DFT results

We ran rev-vdW-DF2//r2SCAN+rVV10 on the reaction [C6H6N]* + Hf(OtBu)4 → OtBu* + [C6H6N]Hf(OtBu)3 (Hf(OtBu)4 = tetrakis(tert-butoxo)hafnium) at a full inhibitor layer of aniline (bound by aniline → C6H6N* + ½ H2; 5.4 per nm²) on bare Cu(111) (1.48 nm² cell) (remark: not checked against measurements; a surface atom is drawn up, over an unknown barrier; an inhibitor lifts off the surface, over an unknown barrier; an unconfirmed saddle) and found that its energy of the transition state with respect to the separated reactants is 1.53 eV and its energy barrier with respect to the adsorbed state is 2.17 eV. When a neutral N atom interacting with a neutral Ge atom in vacuum (for the lowest-energy unrestricted determinant found) is calculated with scalar-relativistic r2SCAN, the net number of unpaired electrons at 1.5 Å is 1. We ran PBE0-D3(BJ) on the gas-phase reaction GaBr3(CO) → GaBr3 + CO and found that its length of the Ga-C bond to the dissociating ligand before dissociation is 2.308 Å, its sum of Wiberg-Mayer bond orders to the leaving ligand is 0.41, its relaxed bond force constant k_relaxed for the bond that dissociates is 27 N/m, its total Bader charge of the departing ligand in the reactant complex is 0.05 e and its electronic dissociation energy to unrelaxed fragments is 41 kJ mol⁻¹. We ran one-shot HSE06 on r2SCAN+rVV10 orbitals and geometries on a freestanding (100)-oriented film of θ-phase Al2O3 (C2/m, 6 cation layers thick) (planes indexed in a 11.8 × 2.9 × 5.6 Å lattice, (2×1) surface mesh, loading of 2 NH3/33 Å² on each face) (remark: not checked against measurements; some molecules are loosely bound and turn easily; sensitive to the arrangement of H; the k-mesh can miss a band edge) and found that its electron affinity measured from the bulk E_C to the mean of the two surface vacuum levels is -0.76 eV.